compound & space group & method & result \\
\hline
Cl$_{2}$MnS$_{2}$Sn$_{2}$ & #12 & r2SCAN+rVV10 & compression modulus 26 GPa \\
(111)-oriented L12 Al$_{3}$Li surface & - & RPBE & E$_{ad}$ of O using RPBE -1.55 eV \\